[hybrid DFT (HSE06)] RhNaRb2Cl6(10-10) surface (space group P-3m1, trigonal), 6.0 Å thin film: calculated lowest direct band-gap energy E_dir = 3.664 eV
[DFT (r2SCAN)] TlY2CsSe4(11-20) surface (space group P-6m2, hexagonal), 10.3 Å thin film: electron affinity χ = 2.2 eV